Computed values

Formula & Space group & System & Method & Remark & Result \\
\hline
MgHgSe$_2$ & I$\bar{4}$2d & neutral magnesium vacancy, 32-atom simulation cell, with respect to the elemental phases & DFT (PBEsol) & - & formation energy 4.44 eV \\
Y2Cu2Ga & Cmmm & (110) surface, 3.9 Å film & r2SCAN meta-GGA & - & density of states within about 0.2 eV of the Fermi level 0.914 states/eV per atom \\
Sc4PtNi2Au & R-3m & (10-10) surface, 3.9 Å film & r2SCAN+rVV10 & - & density of states within about 0.2 eV of the Fermi level 0.841 states/eV per atom \\
HgSn$_3$SbP & P2$_1$/m & - & SevenNet-l3i5 (machine-learned potential) & - & bulk modulus 24 GPa \\
NiCu(10$\bar{1}$1) surface & R$\bar{3}$m & t$_{film}$ = 6.4 Å & r2SCAN meta-GGA & - & density of states within about 0.2 eV of the Fermi level 0.678 states/eV per atom; spin polarisation near the Fermi level -51.74 %; largest spin moment on one atom 0.820 μB \\
Mn$_2$Co$_3$Ge(10$\bar{1}$0) surface & P$\bar{3}$m1 & t$_{film}$ = 10.4 Å & HSE06 hybrid DFT & doubtful & work function 4.43 eV \\
Au$_3$Sb$_2$(11$\bar{2}$0) surface & R$\bar{3}$m & t$_{film}$ = 7.9 Å & SevenNet-0 (machine-learned potential) & - & surface energy 0.42 J/m² \\
Cu2Ga4P2SeS3 & C2 & - & r2SCAN meta-GGA & - & bulk modulus 83 GPa \\
MgCd$_2$HgTe$_4$ & P3m1 & - & DFT-LDA & - & calculated widest gap near the Fermi level 0.305 eV; calculated gap between filled and empty levels 0.305 eV \\
TiRu & - & (110) surface slab, approximately 9 Å thick, with Fe on the outermost Ti sites & r2SCAN+rVV10 & - & density of states within about 0.2 eV of the Fermi level 0.586 states/eV per atom; spin polarisation near the Fermi level -21.18 %; largest spin moment on one atom 3.301 μB \\
HfPd3Te7Se & P3m1 & Pt substituting for Pd (site 3 of 3), 1 in 9 & r2SCAN+rVV10 & - & lattice constant a 3.989 Å; lattice constant c 22.50 Å; mean distance from the doped site to its 6 nearest neighbours 2.684 Å; change in volume per atom 0.159 % \\
La2Ni3AuAs4 & P-4m2 & - & r2SCAN meta-GGA & - & density of states within about 0.4 eV of the Fermi level 0.442 states/eV per atom \\
Pb$_3$Sn$_3$SeTe$_5$ & P2/m & bismuth atom occupying a lead lattice site (next to 6 Te), 1 of 6 replaced & DFT (PBEsol) & - & substitution energy 0.82 eV \\
YPt$_3$As(100) surface & I4mm & t$_{film}$ = 10.0 Å & r2SCAN meta-GGA & - & mean distance to the nearest neighbour 2.504 Å; distance between the film's outermost nuclei 9.033 Å; shortest distance between two atoms 2.298 Å \\
PbBi$_3$Fe$_3$TiO$_{12}$ & P1 & neutral oxygen vacancy (site 6 of 12), 40 atoms per supercell & Hartree-Fock & not the ground state; doubtful & calculated widest gap near the Fermi level 8.793 eV \\
Sn$_4$BiTe$_5$ & R$\bar{3}$m & neutral bismuth antisite on the tellurium site (site 1 of 3), 30-atom simulation cell, with respect to the elemental phases & HSE06 hybrid DFT & doubtful: it includes the strain energy of another functional's geometry & formation energy 0.38 eV \\
Y$_3$NiZn$_2$Al$_3$ & P$\bar{6}$2m & - & DFT (PBEsol) & - & density of states within about 0.4 eV of the Fermi level 0.668 states/eV per atom \\
Ga$_4$Al$_4$As$_5$Sb$_3$ & P3m1 & zinc atom occupying a gallium lattice site (site 2 of 4), 1 of 12 replaced & DFT (PBEsol) & doubtful & net spin moment of the cell 0.207 μB; largest spin moment on one atom 0.016 μB \\
hexagonal YGaO$_3$ & P6$_3$cm & carbon atom occupying a gallium lattice site, 1 of 6 replaced & HSE06 hybrid DFT & - & calculated widest gap near the Fermi level 3.490 eV; calculated gap between filled and empty levels 0.000 eV \\
LiAgPb$_2$Cl$_6$ & R3 & - & SCAN0 & - & calculated widest gap near the Fermi level 5.595 eV; calculated gap between filled and empty levels 5.595 eV \\
Cs6RbKAu4P4 & Cm & - & DFT (PBEsol) & - & bulk modulus 20 GPa \\
Sc2MnPd9 & P4/mmm & Hf substituting for Sc, 1 in 4 & r2SCAN+rVV10 & - & density of states within about 0.4 eV of the Fermi level 0.676 states/eV per atom; spin polarisation near the Fermi level -1.48 %; net spin moment of the cell 9.476 μB; largest spin moment on one atom 4.309 μB \\
HfZr$_2$O & Pnna & neutral hafnium vacancy, 32-atom simulation cell, with respect to the elemental phases & r2SCAN+D3(BJ) & - & formation energy 3.16 eV \\
In$_5$Al$_2$N$_3$As$_4$ & R3m & - & v2-sregTM & - & density of states within about 0.4 eV of the Fermi level 0.077 states/eV per atom \\